According to PET-OMat-S (machine-learned potential), Ni incorporated on the Pt sublattice (site 2 of 4) in tetragonal SnPt9Zr2 (P4/mmm) (1 in 18) has a substitution energy of 0.72 eV.
At the LAK level, Si substituting for As in Ti4N2AsSb (P-6m2) (1 in 4) (remark: doubtful: it includes the strain energy of another functional's geometry) shows a substitution energy of 0.92 eV.
According to SG4, Sb incorporated on the Pb sublattice in hexagonal Pb3CuHf5 (P6_3/mcm) (1 in 12) (remark: doubtful: it includes the strain energy of another functional's geometry) has a substitution energy of -1.28 eV.
According to DFT (PBEsol), Cd incorporated on the Cu sublattice in cubic copper(I) nitride (Pm-3m) (1 in 24) (remark: doubtful) has a substitution energy of 0.09 eV.
At the BEEF-vdW level, Pb incorporated on the As sublattice (site 1 of 2) in hexagonal Sc4As3Te (P6_3/mmc) (1 in 18) (remark: doubtful: it includes the strain energy of another functional's geometry) shows a substitution energy of 2.70 eV.
At the GAM level, Hg substituting for Ga (5-fold site) in SrAu2Ga2 (Cmme) (1 in 12) (remark: doubtful: it includes the strain energy of another functional's geometry) shows a substitution energy of 0.81 eV.
According to PET-OMat-S (machine-learned potential), Ag incorporated on the Ni sublattice in orthorhombic Ga2NiBa (Cmcm) (1 in 8) has a substitution energy of 0.38 eV.
According to rev-vdW-DF2, Cu incorporated on the Si sublattice in CdI2-type silicon disulfide (P-3m1) (1 in 9) has a substitution energy of 2.18 eV.